DFT results

Compound; Case; Functional; Remark; Result
Ge-doped o-ZrO2 (Pca2₁) at 12.5% cation substitution with clustered dopants; stress-free, Zr28Ge4O64 cell, uniform polarization reversal with the polar and spacer layers swapping roles; DFT (PBEsol); not checked against measurements; "polarisation switching barrier 17.4 meV per formula unit; total energy change on polarization reversal with the dopant configuration frozen 5.1 meV per formula unit; Ps = ΔP/2 along the c axis 38.0 μC/cm²"
polar orthorhombic (Pca21) HfO2 with La on 12.5% of the cation sites and F on 6.25% of the anion sites; stress-free, one quasi-random Hf28La4O60F4 cell, lowest unconstrained path found for polarization reversal in 32 formula units; r2SCAN+rVV10; not checked against measurements; polarisation switching barrier 55.6 meV per formula unit
cation–anion codoped Pca2₁ HfO2 (Ta on 3.12% of cation sites, N on 1.56% of anion sites); stress-free, one quasi-random Hf31TaO63N cell, uniform polarization reversal with the polar and spacer layers swapping roles; DFT (r2SCAN); "not checked against measurements; another path to the same state is lower"; polarisation switching barrier 61.3 meV per formula unit
ZrO2 in the polar orthorhombic Pca2₁ phase with Y on 6.25% of the cation sublattice, layered by filling adjacent cation planes ⊥ b in turn, and charge-compensating vacancies on 1.56% of O sites; stress-free, Zr30Y2O63 cell, uniform polarization reversal through the tetragonal structure; r2SCAN+rVV10; not checked against measurements; "polarisation switching barrier 25.4 meV per formula unit; total energy change on polarization reversal with the dopant configuration frozen 5.5 meV per formula unit"
Sc,Nb-codoped polar orthorhombic HfO2 (Pca2₁) with 6.25% Sc and 6.25% Nb on the cation sites; stress-free, one quasi-random Hf28Sc2Nb2O64 cell, lowest unconstrained path found for polarization reversal in 32 formula units; HSE06 on r2SCAN+rVV10 geometries; not checked against measurements; polarisation switching barrier 64.2 meV per formula unit
polar orthorhombic (space group No. 29) HfO2 with Zr on 50% of cation sites, the dopants arranged to fill adjacent cation planes normal to c in turn; stress-free, Hf16Zr16O64 cell, uniform polarization reversal through the tetragonal structure; r2SCAN+rVV10; not checked against measurements; "polarisation switching barrier 61.3 meV per formula unit; total energy change on polarization reversal with the dopant configuration frozen 0.0 meV per formula unit; Ps = ΔP/2 along the c axis 53.7 μC/cm²"
Cd-doped wurtzite ZnO with Cd on 4.17% of cation sites; stress-free, one quasi-random Zn46Cd2O48 cell, uniform polarization reversal through the layered hexagonal structure; r2SCAN+rVV10; not checked against measurements; "polarisation switching barrier 106.9 meV per formula unit; total energy change on polarization reversal with the dopant configuration frozen 0.0 meV per formula unit; Ps = ΔP/2 along the c axis 84.5 μC/cm²"
wurtzite AlN with Dy on 4.17% of the cation sites; stress-free, one quasi-random Al46Dy2N48 cell, lowest unconstrained path found for polarization reversal in 48 formula units; DFT (r2SCAN); not checked against measurements; polarisation switching barrier 80.1 meV per formula unit
polar orthorhombic (Pca21) HfO2 with La on 6.25% of the cation sites, Gd on 6.25% of the cation sites and compensating vacancies on 3.12% of the O sites; stress-free, one quasi-random Hf28La2Gd2O62 cell, uniform polarization reversal with oxygen crossing the cation planes, through Pbcm; DFT (PBEsol); not checked against measurements; "polarisation switching barrier 161.8 meV per formula unit; total energy change on polarization reversal with the dopant configuration frozen -1.3 meV per formula unit; Ps = ΔP/2 along the c axis 71.4 μC/cm²"
La,Ta-codoped polar orthorhombic HfO2 (Pca2₁) with 12.5% La and 12.5% Ta on the cation sites; stress-free, one quasi-random Hf24La4Ta4O64 cell, lowest unconstrained path found for polarization reversal in 32 formula units; DFT (LDA); "not checked against measurements; the polar phase is strongly distorted; the saddle is unconfirmed"; polarisation switching barrier 11.7 meV per formula unit
polar orthorhombic (Pca21) ZrO2 with La on 6.25% of the cation sites and Nb on 6.25% of the cation sites; stress-free, one quasi-random Zr28La2Nb2O64 cell, uniform polarization reversal with oxygen crossing the cation planes, through Pbcm; r2SCAN+rVV10; not checked against measurements; "polarisation switching barrier 115.6 meV per formula unit; total energy change on polarization reversal with the dopant configuration frozen 1.7 meV per formula unit; Ps = ΔP/2 along the c axis 67.2 μC/cm²"
polar orthorhombic (Pca21) ZrO2 with Lu on 6.25% of the cation sites and compensating vacancies on 1.56% of the O sites; stress-free, one quasi-random Zr30Lu2O63 cell, uniform polarization reversal through the tetragonal structure; r2SCAN+rVV10; not checked against measurements; "polarisation switching barrier 29.9 meV per formula unit; total energy change on polarization reversal with the dopant configuration frozen 8.7 meV per formula unit; Ps = ΔP/2 along the c axis 48.8 μC/cm²"
HfO2 (Pca2₁) doped with Ce at 6.25% of the cation sublattice; (001) film at -2% biaxial strain, one quasi-random Hf30Ce2O64 cell, uniform polarization reversal with oxygen crossing the cation planes, through Pbcm; r2SCAN+rVV10; not checked against measurements; "polarisation switching barrier 140.1 meV per formula unit; total energy change on polarization reversal with the dopant configuration frozen -0.1 meV per formula unit; Ps = ΔP/2 along the c axis 68.5 μC/cm²"
polar orthorhombic (Pca21) ZrO2 with Gd on 6.25% of the cation sites and compensating vacancies on 1.56% of the O sites; (001) film at -3% biaxial strain, one quasi-random Zr30Gd2O63 cell, uniform polarization reversal with oxygen crossing the cation planes, through Pbcm; r2SCAN+rVV10; not checked against measurements; "polarisation switching barrier 111.6 meV per formula unit; total energy change on polarization reversal with the dopant configuration frozen 19.3 meV per formula unit; Ps = ΔP/2 along the c axis 69.2 μC/cm²"
wurtzite AlN with 8.33% Zn and 8.33% Hf on the cation sublattice; stress-free, one quasi-random Al40Zn4Hf4N48 cell, lowest unconstrained path found for polarization reversal in 48 formula units; r2SCAN+rVV10; not checked against measurements; polarisation switching barrier 83.5 meV per formula unit
wurtzite AlN with Er on 16.7% of the cation sites; stress-free, one quasi-random Al40Er8N48 cell, lowest unconstrained path found for polarization reversal in 48 formula units; DFT (r2SCAN); not checked against measurements; polarisation switching barrier 63.4 meV per formula unit
Ca-doped polar orthorhombic ZrO2 (Pca2₁) with Ca on 3.12% of cation sites and charge-compensating vacancies on 1.56% of O sites; (001) film at +3% biaxial strain, one quasi-random Zr31CaO63 cell, lowest unconstrained path found for polarization reversal in 32 formula units; r2SCAN+rVV10; "not checked against measurements; the path passes a structure below both polar states; its saddle is one of uniform reversal"; polarisation switching barrier 7.6 meV per formula unit
Cd-doped wurtzite ZnO with Cd on 8.33% of cation sites; stress-free, one quasi-random Zn44Cd4O48 cell, uniform polarization reversal through the layered hexagonal structure; r2SCAN+rVV10; not checked against measurements; "polarisation switching barrier 103.7 meV per formula unit; total energy change on polarization reversal with the dopant configuration frozen 0.0 meV per formula unit; Ps = ΔP/2 along the c axis 83.3 μC/cm²"
Pca2₁ HfO2; (011) film at +2% biaxial strain, uniform polarization reversal with oxygen crossing the cation planes, through Pbcm; DFT (r2SCAN); not checked against measurements; "polarisation switching barrier 179.8 meV per formula unit; Ps = ΔP/2 along the c axis 73.3 μC/cm²"
wurtzite AlN with 8.33% Mg and 8.33% Ti on the cation sublattice; (0001) film at -3% biaxial strain, one quasi-random Al40Mg4Ti4N48 cell, uniform polarization reversal through the layered hexagonal structure; DFT (PBEsol); not checked against measurements; "polarisation switching barrier 526.4 meV per formula unit; total energy change on polarization reversal with the dopant configuration frozen 5.5 meV per formula unit; Ps = ΔP/2 along the c axis 143.9 μC/cm²"
wurtzite GaN with 16.7% Mg and 16.7% Zr on the cation sublattice; stress-free, one quasi-random Ga32Mg8Zr8N48 cell, uniform polarization reversal through the layered hexagonal structure; DFT (r2SCAN); not checked against measurements; "polarisation switching barrier 239.4 meV per formula unit; total energy change on polarization reversal with the dopant configuration frozen -1.0 meV per formula unit; Ps = ΔP/2 along the c axis 118.7 μC/cm²"
Mg-doped polar orthorhombic ZrO2 (Pca2₁) with Mg on 3.12% of cation sites and charge-compensating vacancies on 1.56% of O sites; (001) film at 0% biaxial strain, one quasi-random Zr31MgO63 cell, uniform polarization reversal with the polar and spacer layers swapping roles; DFT (PBEsol); not checked against measurements; "polarisation switching barrier 39.9 meV per formula unit; total energy change on polarization reversal with the dopant configuration frozen 18.9 meV per formula unit; Ps = ΔP/2 along the c axis 50.2 μC/cm²"
wurtzite AlN with 12.5% Ca and 12.5% Ge on the cation sublattice; stress-free, one quasi-random Al36Ca6Ge6N48 cell, uniform polarization reversal through the layered hexagonal structure; HSE06 on r2SCAN+rVV10 geometries; not checked against measurements; polarisation switching barrier 272.2 meV per formula unit
ZrO2 (Pca2₁) doped with Ce at 9.38% of the cation sublattice; stress-free, one quasi-random Zr29Ce3O64 cell, lowest unconstrained path found for polarization reversal in 32 formula units; DFT (PBEsol); not checked against measurements; polarisation switching barrier 22.6 meV per formula unit